First-principles data

Fe3Ni2(100) [C2/m, #12], 5.7 Å film; GGA-PBEsol; surface formation energy: 2.50 J m-2
TiIrSi(010) [Pnma, #62], 3.8 Å film; GGA-PBEsol; surface formation energy: 2.55 J m-2
L10 NiZn(110), 7.7 Å film; LDA; surface formation energy: 2.64 J m-2
InGaAs2(11-20) [R3m, #160], 4.2 Å film; r²SCAN (remark: doubtful: it includes the strain energy of another functional's geometry); surface formation energy: 0.47 J m-2
Y2ScInN4(11-20) [R-3m, #166], 8.4 Å film; GGA-PBEsol; surface formation energy: 2.27 J m-2
MnNiSeTe(11-20) [P3m1, #156], 5.8 Å film; PET-OMat-S (machine-learned potential); surface formation energy: 0.20 J m-2
ε-iron monosilicide(001) [P213, #198], 4.4 Å film; optB88-vdW (remark: doubtful: it includes the strain energy of another functional's geometry); surface formation energy: 2.32 J m-2
ScPO4 [I-4], (100) surface, 5.7 Å film; GGA-PBE; surface formation energy: 0.35 J m-2
GaBP2(11-20) [P3m1, #156], 7.1 Å film; PET-MAD-S 1.6 (machine-learned potential); surface formation energy: 0.69 J m-2
Sr2GaTaO6 (strontium gallium tantalate) [I4/m, #87], (100)-oriented surface, 8.3 Å film; MACE-MPA-0+D3(BJ) (machine-learned potential); surface formation energy: 1.48 J m-2
Ag (metallic silver) [R-3m, #166], (0001)-oriented surface, 21.8 Å film; GGA-PBEsol (remark: doubtful: it includes the strain energy of another functional's geometry); surface formation energy: 0.98 J m-2 [measured: Ag (Fm-3m): mean surface energy = 1.14 J/m²]
CsCl-type TaW(110), 13.8 Å film; EAM (force field); surface formation energy: 2.21 J m-2
B20 RhGe [P213], (001) surface, 7.3 Å film; GGA-PBEsol; surface formation energy: 1.34 J m-2
MgZnO2(010) [Pmc21, #26], 5.6 Å film; GGA-PBEsol; surface formation energy: 1.24 J m-2
NiPd(11-20) [R-3m, #166], 7.9 Å film; PET-OMat-S (machine-learned potential); surface formation energy: 1.74 J m-2
YCo2Ge2 [I4/mmm], (100) surface, 3.9 Å film; MACE-MPA-0 (machine-learned potential); surface formation energy: 1.55 J m-2
MoAlSi(0001) [P3212, #153], 11.0 Å film; PET-MAD-S 1.6 (machine-learned potential); surface formation energy: 2.33 J m-2
NbSiC2 [P63mc], (11-20) surface, 4.8 Å film; GGA-PBE (remark: doubtful: it includes the strain energy of another functional's geometry); surface formation energy: 1.70 J m-2
Pt3Al [Pm-3m], (111) surface, 8.9 Å film; GGA-PBE (remark: doubtful: it includes the strain energy of another functional's geometry); surface formation energy: 1.75 J m-2
GeSiO4(110) [C2221, #20], 14.9 Å film; r²SCAN; surface formation energy: 1.14 J m-2
Ta2MoCo9(0001) [R-3m, #166], 12.3 Å film; GGA-PBEsol; surface formation energy: 3.12 J m-2
InAuNiSn(11-20) [P3m1, #156], 4.2 Å film; vdW-DF2 (remark: doubtful: it includes the strain energy of another functional's geometry); surface formation energy: 0.46 J m-2
MnPdTe2 [P-3m1], (10-10) surface, 3.6 Å film; CHGNet 0.3.0 (machine-learned potential); surface formation energy: 0.19 J m-2
rock-salt cadmium monoxide(001), 4.7 Å film; LDA; surface formation energy: 0.85 J m-2 [measured: CdO (Fm-3m): mean surface energy = 0.5 J/m² (rough surface enthalpy from heat of dissolution of powder, heat of solution calorimetry)]